Computed values

Formula  Symmetry  System  Method  Remark  Result
the aqueous cleavage of the Ga-N bond of GaCl2(H2O)-NHGa(OH)2(H2O) (a cluster model of GaN) by HF  -  3 further explicit waters, etchant at 1 mol/L, a path on which the metal first binds the new group  LC-ωPBE-D3(BJ)/SMD//B3LYP-D4  this method missed its lab check; the metal has fewer neighbors than in many solids, so may react far more easily than its film; the metal may hold too few waters; ωB97M-V's barriers on metals are below measured ones; forms with a further bridge, which can be much lower, were left out  Gibbs free energy of activation ΔG‡ at 25 °C for the greatest climb from the reactants or any previously reached minimum 65.5 kJ mol⁻¹; log10 k (Eyring, per bond, k in s⁻¹, 25 °C, 1 M etchant) 1.3
planar-constrained hexagonal h-GaN with 12.5% of the cations replaced by Sr and 12.5% by Sn  -  stress-free, one quasi-random Ga36Sr6Sn6N48 cell  r²SCAN+rVV10  -  CN_eff(N) 3.3; mean interatomic distance from N to its bonded neighbors 1.991 Å
non-crystalline Ga-Zn oxide of metal composition Ga:Zn = 1:1  -  Ga atom (with a share of the trapped electrons; neighbours O at 1.94, 1.95, 2.03 and 2.05 Å; nearest metal Ga at 2.47 Å; 2.64 Å from the defect) at interstitial H (charge -1; as a hydroxyl; nearest metals Zn at 2.4 Å, Zn at 2.5 Å, Ga at 2.6 Å, Zn at 2.7 Å and Ga at 2.9 Å)  LAK on r²SCAN geometries  such values missed their lab check; a learned potential made the glass; metals trap two of the electrons  gallium-71 quadrupolar coupling C_Q -28.8 MHz; asymmetry parameter of the nuclear quadrupole interaction 0.60
cubic ordered In₀.₂₅Al₀.₇₅As  P-43m  Ba_Al, an ordered alloy  DD-RSH-CAM  a charge may not be stable; this method missed its lab check  upper limit of the stable charge-state range 2 e
a shorted capacitor of polar (Pca21) ZrO2 (001) between Cu(111) electrodes  -  8 cation planes thick, fcc Cu strained to fit the film, abrupt single-domain model, polarization counted from cubic fluorite  PBEsol on r²SCAN+rVV10 geometries  the same calculation in r2SCAN+rVV10 missed its lab check; includes any change in the interface's bonding  ΔφBn on switching P from pointing toward the electrode to pointing away from it -0.67 eV
Ag diffusion along the coincidence interface of Cu(111) with C-terminated 3C-SiC(-1-1-1)  -  matched at 13:9 surface cells, rotated by 13.9°, SiC strained by -1.4% and -1.4%  r2SCAN  this method missed its lab check; an idealized interface  Q along [-101] (formation + migration) 1.29 eV; Q along [1-21] (formation + migration) 1.29 eV; change in diffusion activation energy from bulk to boundary (direction of lowest activation energy) -0.51 eV; effective boundary activation energy with segregation, Qgb + E_seg, minus the bulk activation energy (lowest-Q direction) -0.55 eV
SiO₂(101) (α-cristobalite, 4.9 single silanols/nm²)  -  band of the antisymmetric deformation of CH3 bonded to C (4 modes per cell) at the reacting site after the step O-H* + Ru(EtCp)(dmpd) → O-Ru(dmpd)* + EtCpH (dmpd = 2,4-dimethylpentadienyl), 1.6 nm² cell  PBEsol  not checked against measurements; the product may have lower forms  IR band intensity per simulation cell (electric field along the surface normal) 9.7 km/mol
fluorinated monoclinic HfO₂(001) surface with 7.6 bridging F atoms per nm²  -  B atom (bonded to 3 Cl, and to O of the surface) of intact adsorbed BCl3, coverage 0.95 per nm²  PBEsol ΔSCF on r²SCAN+rVV10 geometries  its lab check passed, but had no case like this; one of several forms of this termination; the surface is metastable, as it has a lower form; partly dissociated, with a bond stretched by over 18%  B 1s binding energy (referenced to the vacuum level of the adsorbate-free surface, calibrated to one measured line) 198.19 eV